crystal & space group & system & method & remark & result & experiment \\
\hline
Si3C & P3m1, No. 156 & - & vdW-DF-C09 & - & DOS near E_F (about ±0.2 eV) 0.239 states/eV per atom; mean carrier speed at the Fermi energy 5.329 10⁵ m/s & - \\
CaMn3Te4 & P-3m1 & - & PBEsol & not the ground state & DOS near E_F (about ±0.2 eV) 0.741 states/eV per atom; spin polarization near the Fermi level -3.81 %; maximum site-projected spin moment 3.805 μ_B & - \\
PbSn3Ga4 & I-42m, No. 121 & - & PBE+D3 & - & DOS near E_F (about ±0.2 eV) 0.491 states/eV per atom & - \\
AgMg & Pm-3m, No. 221 & - & r²SCAN & - & DOS near E_F (about ±0.2 eV) 0.265 states/eV per atom; mean carrier speed at the Fermi energy 13.78 10⁵ m/s & - \\
α-AuO2F6 & - & at 1.5 GPa & r²SCAN+D3(BJ) & doubtful: the average over energy may be far from the value at the Fermi level itself, and can even change the other way & DOS near E_F (about ±0.2 eV) 0.716 states/eV per atom & - \\
rock-salt ZrC & Fm-3m & at 10 GPa & PBE & - & DOS near E_F (about ±0.2 eV) 0.149 states/eV per atom & - \\
NbTa2Ge6 & C222, No. 21 & +3% biaxial strain in the (010) plane & PBEsol & - & DOS near E_F (about ±0.2 eV) 0.408 states/eV per atom; strain energy 32.10 meV/atom; average in-plane stress (tensile positive) 10.45 GPa & - \\
bcc Fe & - & - & rVV10 & - & DOS near E_F (about ±0.2 eV) 0.999 states/eV per atom; mean carrier speed at the Fermi energy 3.949 10⁵ m/s; spin polarization near the Fermi level 45.83 %; maximum site-projected spin moment 2.122 μ_B & ordered moment = 2.22 μB (bcc, for Fe, polarised neutron diffraction) \\
ZrTiN2 & P4/mmm & - & PBEsol & - & DOS near E_F (about ±0.2 eV) 0.412 states/eV per atom; mean carrier speed at the Fermi energy 7.319 10⁵ m/s; total-energy difference E − E_P-6m2 -49.05 meV/atom & - \\
Co5PtFeMn & Pmmm, No. 47 & -2% uniaxial strain along [010] & SCAN & - & DOS near E_F (about ±0.2 eV) 0.543 states/eV per atom; spin polarization near the Fermi level -43.18 %; maximum site-projected spin moment 3.596 μ_B & - \\
B2 AlCo & Pm-3m, No. 221 & -1% uniaxial strain along [111] & RPBE & - & DOS near E_F (about ±0.2 eV) 0.457 states/eV per atom; mean carrier speed at the Fermi energy 2.974 10⁵ m/s; strain energy 1.327 meV/atom; uniaxial stress (tension positive) -3.388 GPa & - \\
Hf6CO & P312 & - & r²SCAN & - & DOS near E_F (about ±0.2 eV) 0.315 states/eV per atom & - \\